We ran r2SCAN meta-GGA on MgNi2O3 (Immm) and found that its formation enthalpy is -1.78 eV per atom.
We ran r2SCAN meta-GGA on the Rb2Li2SiO4(011) surface (P-1) and found that its E_surf is 0.45 J m⁻².